First-principles data

PET-OMAD-S (machine-learned potential) gives La4ZnAl2 (R-3m) a formation energy per atom of -0.3 eV atom⁻¹.
DFT (r2SCAN) predicts that a Hf(Ca)[0] center in Ca2HfPt7P3 (I-4m2) (26-atom supercell, elemental reference states) has a formation energy E_f of 1.6 eV.
HSE12 gives Y2IrSi (Amm2) an average DOS within approximately ±0.2 eV of the Fermi level of 0.453 states/eV per atom and a ⟨vF⟩ of 4.258 10⁵ m/s.
hybrid DFT (HSE06) gives InGa2PAs2 (Cm) a computed largest energy gap near the Fermi level of 1.165 eV and a computed gap between the highest occupied and lowest unoccupied levels of 1.165 eV.
DFT (r2SCAN) predicts that Cd2Zn4S5Se (Cm) has a length of lattice vector a of 6.808 Å, a b of 3.931 Å and a cell parameter along the c axis of 19.77 Å.
PET-OMat-S (machine-learned potential) predicts that ordered Sc2Mg0.75Zn0.25Ga (Pm-3m) has a G_VRH of 35.25 GPa, an E_VRH of 89.48 GPa, a frequency of the highest optical mode at Γ in the computed cell of 311.1 cm-1, an alloy formation enthalpy from the Fm-3m parent compounds Sc2ZnGa and Sc2MgGa of -1.373 meV/atom and a Voigt-Reuss-Hill Poisson ratio ν_VRH of 0.269.
DFT (PBEsol) gives the (10-10) surface of Cd5ZnTe6 (P31m) (6.8 Å film) an EA of 3.6 eV.
r²SCAN+SOC predicts that a neutral Ba interstitial in Li4Ba3Bi4 (C2/m) (33-atom cell) has an average DOS within approximately ±0.4 eV of the Fermi level of 0.114 states/eV per atom.
r²SCAN+SOC gives Ta5Ga2C3 (R-3m) an average DOS within approximately ±0.4 eV of the Fermi level of 0.254 states/eV per atom.
DFT (r2SCAN) gives a Zn(As) center in Ti4As3 (I-43d) (1 in every 12 substituted) an average DOS within approximately ±0.4 eV of the Fermi level of 0.686 states/eV per atom.
DFT (PBEsol) predicts that the (110) surface of K2LiGaAs2 (Cmce) (4.8 Å film) has an EA of 2.1 eV.
DFT (r2SCAN) gives a Cu(Mn) center (site 2 of 3) in TaMn5Al4 (P4/mmm) (1 in every 20 substituted) (remark: doubtful: the cells may be in different spin or electronic states, so their differences needn't come from the stated change) a cell parameter along the c axis of 14.85 Å and an atomic volume change ΔΩ/Ω0 of 2.863 %.
r²SCAN+rVV10 predicts that the (110) NiCu3 surface (P4/mmm) (film 5.3 angstroms in thickness) has an average DOS within approximately ±0.2 eV of the Fermi level of 0.694 states/eV per atom.
DFT-LDA predicts that In4Al2N3AsP2 (R3) has a computed Eg of 0.0 eV.
AM05 predicts that Sn2SiSe4 (Cm) (remark: doubtful: it includes the strain energy of another functional's geometry) has a formation energy per atom of -0.4 eV atom⁻¹.
r²SCAN-L gives a Bi(Hf) center (5-fold site) in Hf3S4Te2 (C2/m) (1 in every 9 substituted) (remark: doubtful: it includes the strain energy of another functional's geometry) a substitutional energy of 4.0 eV.